crystal, system, functional, remark, result
Cs single atom + V_S(top) in free-standing 1H-TaS2 monolayer, at its adsorption site for approach from above, rev-vdW-DF2, -, Bader charge on the Cs atom 0.88 e; μ_Cs (Hirshfeld) 0.00 μ_B; spin moment of the whole cell (N↑ − N↓) 0 μ_B; d_min(Cs–S) 3.78 Å; d_min(Cs–Ta) 4.24 Å
"1H-MoS2 monolayer, free-standing, with two side-by-side S vacancies in the upper S plane and one Cs atom", adsorption site on approach from below, r2SCAN+rVV10, -, Bader charge on the Cs atom 0.90 e; μ_Cs (Hirshfeld) 0.00 μ_B; spin moment of the whole cell (N↑ − N↓) 1 μ_B; d_min(Cs–S) 3.38 Å
Cs adatom on a free-standing h-BN monolayer with a 21.8° 5-7 grain boundary with B-B bonds, at its adsorption site for approach from above, r2SCAN+rVV10, -, Bader charge on the Cs atom 0.79 e; μ_Cs (Hirshfeld) 0.16 μ_B; spin moment of the whole cell (N↑ − N↓) 1 μ_B; d_min(Cs–N) 3.18 Å; d_min(Cs–B) 3.27 Å
single Cs atom inserted into an amorphous SiN:H network with 20 at.% H, "total charge +1, sample mean over the set of cells", r2SCAN, the glass is a bond-switching model, atoms-in-molecules charge of Cs at the migration TS 0.76 e; saddle-point net spin moment for migration 0 μ_B; nearest-neighbor distance of Cs at the transition state of migration 2.44 Å; strain energy of the amorphous host at the migration saddle point 2.59 eV
Cs single atom + V_Se(top) in free-standing 1H-MoSe2 monolayer, at its adsorption site for approach from above, r2SCAN+rVV10, -, Bader charge on the Cs atom 0.85 e; μ_Cs (Hirshfeld) 0.01 μ_B; spin moment of the whole cell (N↑ − N↓) 1 μ_B; d_min(Cs–Se) 3.73 Å; d_min(Cs–Mo) 4.11 Å
"single Cs adatom on freestanding graphene with a divacancy passivated by 4 H atoms, one per edge atom", at its adsorption site, r2SCAN+rVV10, -, Bader charge on the Cs atom 0.89 e; d_min(Cs–C) 3.10 Å
Cs single atom + V_S(top) in free-standing 1H-NbS2 monolayer, at its adsorption site for approach from above, rev-vdW-DF2, -, Bader charge on the Cs atom 0.87 e; μ_Cs (Hirshfeld) 0.00 μ_B; spin moment of the whole cell (N↑ − N↓) 0 μ_B; d_min(Cs–S) 3.79 Å; d_min(Cs–Nb) 4.23 Å
single Cs atom inserted into an amorphous SiCN:H network with 39 at.% H, "total charge +1, sample mean over the set of cells", r2SCAN, the glass is a bond-switching model, "Bader charge of cesium (Cs) at the beginning of the diffusion hop 0.88 e; total magnetic moment in the initial state of migration 0 μ_B; NN distance of Cs (initial state, IS, of the migration path) 2.78 Å; deformation energy of the glass, initial site of the hop 0.29 eV"
an extra Cs atom in amorphous InGaZnO4, "charge +1, mean over cells' lowest sites", r2SCAN, a learned potential made the glass, Bader charge on the Cs atom 0.82 e; spin moment of the whole cell (N↑ − N↓) 0 μ_B
single interstitial Cs atom in a-SiO2, "defect charge +1, energetically preferred site of each cell, arithmetic mean over cells", r2SCAN, a learned potential made the glass, Bader charge on the Cs atom 0.94 e; spin moment of the whole cell (N↑ − N↓) 0 μ_B